{"compound": "Mo (molybdenum)", "space_group": "Im-3m", "system": "(523) facet, stepped surface with (211) terraces, unreconstructed", "method": "r2SCAN+rVV10 on rescaled PBEsol geometries", "remark": "not checked against measurements", "surface energy [J m-2]": 3.58, "lab value": "Mo (bcc, Im-3m): mean surface energy = 2.2 J/m²"}
{"compound": "initially bare β-Si3N4(10-10), after adsorbing 13.6 Cl per nm²", "system": "removal of one surface atom as SiCl4(g), 1.32 nm² cell", "method": "r2SCAN+rVV10", "remark": "not checked against measurements; a rebuilt layer, which a real surface needn't reach; an upper bound", "removal energy at the easiest site found, with any ligands taken from the surface [eV]": 2.59}
{"compound": "amorphous InGaZnO4 (a-InGaZnO4)", "system": "Ga atom (neighbours O at 1.86, 1.87, 1.99 and 2.02 Å; H at 1.65 Å; nearest metal Zn at 2.93 Å; 1.65 Å from the defect) at an O vacancy holding one H (charge -1; as H on metal; the missing O was bonded to 3 In and 1 Ga; nearest metals Ga at 2.0 Å, Ga at 2.2 Å, In at 2.3 Å, In at 2.3 Å and In at 2.9 Å)", "method": "r2SCAN ΔSCF", "remark": "not checked against measurements; a learned potential made the glass; metals trap two of the electrons, and in HSE06 such forms are almost never as stable as charge +1; includes a lasting rearrangement of the glass; without the cell's charged background, about 0.2 eV higher per unit of positive charge", "Ga 2p core-level binding energy shift relative to the Ga average in the defect-free film [eV]": -0.34}
{"compound": "the Σ5 (210)[001] symmetric tilt grain boundary in bcc Ta", "method": "r2SCAN", "remark": "not checked against measurements; may depend on the cell's size", "work of separation relative to the crystal's relaxed free surfaces [J m-2]": 4.04}
{"compound": "SiHCl3 adsorbed on Si-terminated MnP-type RhSi(011) (axes b < a < c)", "method": "optB88-vdW//rev-vdW-DF2", "remark": "the same calculation in rev-vdW-DF2 missed its lab check", "Ead (negative = bound) [eV]": -0.58, "formation energy (gas-phase references: HCl, SiH4, H2) [eV]": -3.08}
{"compound": "the aqueous cleavage of the Si-Si bond of Si(OSiH3)(SiH3)(OH)-SiH3 (a cluster model of silicon with oxygen) by OH⁻", "system": "3 further explicit waters, etchant at 1 mol/L, associative path", "method": "ωB97M-V/SMD//B3LYP-D4", "remark": "this method missed its lab check", "gas-phase electronic component of the free-energy barrier at 25 °C [kJ mol⁻¹]": 38.5, "implicit solvation term in ΔG‡ (25 °C) [kJ mol⁻¹]": 11.2, "ΔZPE term of the free-energy barrier ΔG‡ at 25 °C [kJ mol⁻¹]": -7.5, "thermal enthalpy term ΔH‡_therm of the Gibbs energy of activation at 25 °C [kJ mol⁻¹]": -6.6, "entropy term (-TΔS) of the free energy barrier at 25 °C [kJ mol⁻¹]": 14.9}
{"compound": "single gas-phase pair of neutral Li and Pd atoms", "system": "lowest-lying state found, measured from the free-atom dissociation limit", "method": "scalar-relativistic PBE0", "remark": "not checked against measurements", "interaction energy at a separation of 0.8 Å [eV]": 62.16, "interaction energy at a separation of 0.9 Å [eV]": 37.83, "interaction energy at a separation of 1 Å [eV]": 22.94, "interaction energy at a separation of 1.1 Å [eV]": 13.88, "interaction energy at a separation of 1.2 Å [eV]": 8.340, "interaction energy at a separation of 1.3 Å [eV]": 4.902}
{"compound": "rocksalt-structured Al0.75Sc0.25N with substitutional Ga at a cation fraction of 16.7%", "system": "zero stress, one Al28Sc12Ga8N48 special quasirandom structure (SQS)", "method": "HSE06 on r2SCAN+rVV10 geometries", "remark": "this method missed its lab check", "calculated energy band gap (counting any defect levels) [eV]": 3.17}
{"compound": "reaction of the H2F3⁻ anion with Si(OSiH3)F2–OSiH3 (model compound for SiO2) that cleaves the Si–O linkage in water", "system": "1 M etchant, 3 more waters treated explicitly, associative channel", "method": "ωB97M-V/C-PCM//B3LYP-D4", "remark": "this method missed its lab check; in ωB97M-V/SMD it lies below a neighboring minimum, so is no barrier from that side", "Gibbs free energy change at 25 °C from the isolated reactants to the third transition state (transfer of hydrogen) [kJ mol⁻¹]": 11.5}
{"compound": "H-terminated Si(111) (one H per top-layer Si atom)", "system": "F atom (in HF, which has no bond to the surface; bonded to H; donating an H bond to F) of reacted XeF2 (split into Xe (with no bond to the surface), F (on Si) and HF (with H from the slab, with no bond to the surface)), adsorbed at an areal density of 0.87/nm²", "method": "PBEsol ΔSCF on r2SCAN+rVV10 geometries", "remark": "not checked against measurements; other products may be lower", "F 1s BE shift (reference: F attached to Xe in XeF2 vapor) [eV]": -0.35}
{"compound": "Mo5Ge3C", "space_group": "P63/mcm", "system": "r2SCAN structure", "method": "r2SCAN + Boltzmann transport with a constant mean free path", "remark": "this method missed its lab check; so anisotropic that a polycrystal's value can lie far from the mean", "Hall carrier density at 295 K from the absolute value of the average Hall coefficient [×10²² cm⁻³]": 3.94, "Hall mobility per nm of mean free path at 295 K [cm²/Vs]": 1.03}
{"compound": "CH2CHCH* → CHCHCH* + H* on N/Ti-terminated TiN(100)", "method": "optB88-vdW//rev-vdW-DF2", "remark": "not checked against measurements", "surface reaction energy ΔE, each adsorbate in its own cell [eV]": 0.94}
{"compound": "Au_6 cluster on the clean GaN(10-10) surface", "system": "prior to any reaction with the substrate", "method": "r2SCAN+rVV10", "remark": "this method missed its lab check; a larger cell may hold a lower, longer shape", "energy of the heaped or upright form less the flat-lying form [eV]": -0.11}
{"compound": "Mo on Te's site in free-standing monolayer 2H-MoTe2", "method": "rev-vdW-DF2", "remark": "such values missed their lab check", "(0/−1) level relative to the valence band maximum [eV]": 0.89, "(0/−1) level's depth below the conduction band minimum [eV]": 0.22, "CTL (0/-1) w.r.t. vacuum [eV]": -4.19, "(−1/−2) level relative to the valence band maximum [eV]": 1.68, "(−1/−2) level's depth below the conduction band minimum [eV]": -0.57, "CTL (-1/-2) w.r.t. vacuum [eV]": -3.40}
{"compound": "AsH3/fluorinated α-Al2O3(0001) (15.3 bridging F nm⁻²)", "system": "undissociated, 0.73 molecules/nm²", "method": "r2SCAN+rVV10", "remark": "not checked against measurements", "energy of adsorption, negative when adsorption is favorable [eV]": -0.16}
{"compound": "gaseous Fe(CO)4", "system": "name: tetracarbonyliron", "method": "PBE0-D3(BJ)//ωB97X-D3(BJ)", "remark": "not checked against measurements; the double hybrid and the other functionals disagree; a ground state's spin is unsure", "VEA [eV]": 1.53}
{"compound": "AlCpCl2 adsorbed on Al-terminated RuAl(100)", "method": "rev-vdW-DF2", "shortest Al-Ru distance (adsorbate Al, surface Ru) [Å]": 2.46, "minimum Al-Al bond length between adsorbate and surface [Å]": 2.77, "shortest Cl-Al distance (adsorbate Cl, surface Al) [Å]": 2.40, "Al–C bond length in the adsorbate [Å]": 2.06, "length of the longest C-C bond within the adsorbed species [Å]": 1.46, "Al–Cl bond length in the adsorbate [Å]": 2.35}
{"compound": "α-cristobalite SiO2(101) with a surface Si–CH3 density of 4.9 nm⁻²", "system": "O atom (in C5H8O2; bonded to H and C; donating an H bond to O) of reacted acetylacetone (enol) (turned into C6H11O2 (with CH3 from the slab, on Si)), adsorbed at an areal density of 0.61/nm²", "method": "HSE06 ΔSCF on r2SCAN+rVV10 geometries", "remark": "its lab check passed, but had no case like this; other products may be lower", "EB(O 1s) (adsorbate-free surface E_vac = 0, calibrated to one experimental line) [eV]": 537.71, "O 1s BE shift from the substrate signal [eV]": 0.96}
{"compound": "aqueous conversion of [SbCl2(OH)(H2O)] (seesaw, singlet) to [SbCl2(OH)(H2O)2] (square pyramidal, singlet)", "system": "water in the balanced reaction taken as liquid", "method": "r2SCAN-D4/SMD//B3LYP-D4 with no outer waters", "remark": "not checked against measurements", "ΔG° at 25 °C [kJ mol⁻¹]": 6.8}
{"compound": "Mg at the Mo(110)/β-Si3N4(0001) coincidence interface", "system": "lowest-energy interstitial position, area per solute 1.05 nm², commensurate at 15:2 surface cells, twist angle of 19.5°, in-plane strains of 3.6% and 1.5% in Si3N4", "method": "r2SCAN", "remark": "not checked against measurements; an idealized interface, with no sites tried inside the Si3N4", "solute binding energy relative to a substitutional site in bulk Mo, negative if bound [eV]": -1.38}
{"compound": "H-loss step CH3C* → CH2C* + H* on the ScSi(010) slab (Sc/Si-terminated, bulk cell edges c < a < b)", "method": "optB88-vdW//rev-vdW-DF2", "remark": "the same calculation in rev-vdW-DF2 missed its lab check", "activation energy (Ea) relative to the adsorbed reactant state [eV]": 0.85}
{"compound": "a-HfO2 with OH coverage of 6.7 nm⁻²", "system": "C atom (in CH2O; bonded to 2 H and O, and to O of the surface) of reacted HCHO (turned into CH3O2 (with OH from the slab, on Hf)), adsorbed at an areal density of 0.84/nm²", "method": "PBEsol ΔSCF on r2SCAN+rVV10 geometries", "remark": "its lab check passed, but had no case like this; one small patch, and a learned potential made the glass; other products may be lower", "EB(C 1s) (adsorbate-free surface E_vac = 0, calibrated to one experimental line) [eV]": 291.82}
{"compound": "ZrSi2 (zirconium disilicide)", "space_group": "Cmcm", "system": "Zr-rich by 0.2 at.%", "method": "PBEsol + dilute-defect thermodynamics", "remark": "the same calculation in r2SCAN missed its lab check on diffusion in compounds", "apparent activation energy for diffusion parallel to c by the Si vacancy mechanism at 300 °C, formation and migration energies combined [eV]": 0.55, "Ea = E_f + Em for diffusion along [001] mediated by Zr antisite-vacancy pairs at 300 °C, effective value [eV]": 2.04, "c-axis effective activation energy for diffusion mediated by Si interstitials at 300 °C, E_f + Em [eV]": 4.93}
{"compound": "Zn interstitial in a-TiO2", "system": "Fermi level at the middle of the band gap", "method": "DD-PBE0 on r2SCAN geometries", "remark": "not checked against measurements; a learned potential made the glass", "most stable charge state [e]": 2}
{"compound": "MgO", "space_group": "Fm-3m", "system": "(211) surface, 15.4 Å slab, relaxed in the 1×1 cell, cut between atomic planes 0.86 Å apart, with Mg and O outermost on both sides, for the O atom 2.05 Å below the outermost atom", "method": "r2SCAN", "atomic displacement along the outward surface normal from the bulk-truncated position [Å]": 0.02, "in-plane shift Δr∥ from the bulk lattice site [Å]": 0.08, "net Bader charge [e]": -1.66, "shortest O-Mg interatomic distance [Å]": 2.052}
{"compound": "gas-phase dissociative ionization e⁻ + ZnEt2(OH2) → ZnEt2⁺ + H2O + 2 e⁻", "method": "r2SCAN-D4//ωB97X-D3(BJ)", "remark": "not checked against measurements", "0 K thermochemical limit for the reaction [eV]": 8.05}
{"compound": "InAs (F-43m) with S on 3.7% of the As sites (6.6×10²⁰ cm⁻³)", "system": "periodic array of neutral dopants, at the undoped r2SCAN+rVV10 lattice, no spin-orbit coupling", "method": "TASK on r2SCAN geometries", "remark": "not checked against measurements", "EF relative to the CB edge (undoped host, rigid bands, equal number of added electrons) [eV]": 1.285, "g(EF) of the undoped host in the rigid-band model at equal electron concentration [per eV per cm³]": 3.5e+21}
{"compound": "Al(CH3CH(CH2)CH3)3/IrAl(110) (Al/Ir-terminated)", "method": "r2SCAN+rVV10//rev-vdW-DF2", "remark": "the same calculation in rev-vdW-DF2 missed its lab check", "Ead (negative = bound) [eV]": -2.09, "ΔEf (vs. Al(s), CH4(g), H2(g)) [eV]": 6.67}
{"compound": "wurtzite zinc oxide", "space_group": "P63mc", "system": "substitutional Se on the O site (Se_O), charge +2, atom: Se with 1 O at 1.94 Å and 4 Zn at 2.39 to 2.61 Å, part of the defect", "method": "HSE06 ΔSCF on r2SCAN geometries", "remark": "such values missed their lab check, which had only other elements", "Se 3d core-level binding energy shift relative to substitutional Se on the O site in charge state 0 [eV]": 2.75}
{"compound": "wurtzite GaN containing 16.7 at.% neodymium relative to total cations", "system": "fully relaxed, single Ga40Nd8N48 SQS, single domain", "method": "r2SCAN+rVV10", "clamped-ion e33 [C m⁻²]": -0.94, "piezoelectric tensor component e33, internal-displacement contribution [C m⁻²]": 1.96, "clamped-ion elastic modulus C33 [GPa]": 381}
{"compound": "amorphous indium gallium zinc oxide with an atomic ratio of In:Ga:Zn = 2:1:2", "system": "O atom (neighbours Ga at 1.92 Å (which has 4 O), In at 2.11 Å (5 O), In at 2.21 Å (4 O); 3.25 Å from the defect) at an O vacancy (charge +1; the missing O was bonded to 3 In and 1 Zn; nearest metals In at 2.0 Å, Zn at 2.1 Å, In at 2.2 Å, In at 2.6 Å and Zn at 3.6 Å)", "method": "r2SCAN", "remark": "a learned potential made the glass; this form is never the stable one in HSE06", "s-projected atomic spin population (PAW sphere) [electrons]": 0.004, "atomic p spin population (PAW sphere) [electrons]": 0.036}
{"compound": "gas-phase reaction Mo(CO)5(PMe3) → Mo(CO)4(PMe3) + CO", "method": "ωB97M(2)//PBE0-D3(BJ)", "remark": "this method missed its lab check", "bond dissociation enthalpy at 298 K [kJ mol⁻¹]": 171.3}